{"formula": "A-type La2O3", "case": "Cr(La), charge +1, spin 1, about C3v symmetry, nucleus: La with 7 O at 2.36 to 2.67 Å, 3.98 Å from the atom with the most spin, mean of 6 alike", "xc": "r2SCAN on HSE06 geometries", "remark": "hardly checked against measurements for such a metal; the isotropic part lacks core polarization", "isotropic HFCC for lanthanum-139 [MHz]": -1.33, "¹³⁹La dipolar hyperfine term A_dip (A∥ = A_iso + 2A_dip) [MHz]": -0.35}